{"compound": "Y2Ir3GaSi4", "space_group": "P-4m2", "system": "Al substituting for Ga, 1 in 4", "method": "r²SCAN", "DOS within ~0.4 eV of EF [states/eV per atom]": 0.435}
{"compound": "Ga6Ir4Y", "space_group": "I-42m", "method": "r²SCAN", "DOS within ~0.4 eV of EF [states/eV per atom]": 0.509}
{"compound": "VRu3Si2", "space_group": "P4/mmm", "system": "neutral Ru vacancy (14-fold site), 24-atom cell", "method": "r²SCAN", "DOS within ~0.4 eV of EF [states/eV per atom]": 0.416, "spin polarization ratio near the Fermi energy [%]": 29.49, "total spin moment per cell [μ_B]": 3.37, "maximum site-projected spin moment [μ_B]": 0.914}
{"compound": "In3CuIr2Mg3", "space_group": "P-62m", "method": "HSE03", "DOS within ~0.4 eV of EF [states/eV per atom]": 0.356}